## ScY$_{2}$CSb (space group #123)
DFT-r2SCAN results
Bader partial charge averaged over Y sites: 1.55 e
Bader partial charge averaged over Sc sites: 1.46 e
Bader partial charge averaged over C sites: -2.40 e
Bader partial charge averaged over Sb sites: -2.16 e

## SrLaGaS4 (space group P21/m)
r²SCAN+rVV10 results
electron effective mass along a direction 10° from [10$\bar{1}$]: 0.52 mₑ
electron effective mass m$_{e}$* along the b direction: 0.65 mₑ
m$_{e}$* at 22° from the (100) plane normal: 0.73 mₑ

## Ce2Co12P7 (space group P-6)
DFT-r2SCAN results
Bader partial charge averaged over Ce sites: 1.49 e
Bader partial charge averaged over Co sites: 0.14 e
Bader partial charge averaged over P sites: -0.67 e

## U$_{3}$CeNa$_{3}$Se$_{8}$ (space group #166)
r²SCAN+rVV10 results
nearest-neighbour U–Se distance: 2.90 Å
nearest-neighbour Ce–Se distance: 2.96 Å
nearest-neighbour Na–Se distance: 3.02 Å